Computed values

Compound; System; Functional; Remark; Segregation energy from the film's middle (negative if favorable) [eV per Al]
unsupported 6-cation-layer (111) slab cleaved from ferroelectric o-ZrO2 (Pca21); polar axis c, with 1 × (OH⁻ added on the positive face and H⁺ added on the negative face), doped with 1 Al for Zr and 1 interstitial H per 46 Å² cell, dopants in the outermost cation layer at the polarization's negative face; PBEsol on r2SCAN+rVV10 geometries; "the same calculation in r2SCAN+rVV10 missed its lab check; includes a lasting rearrangement of the host"; -1.198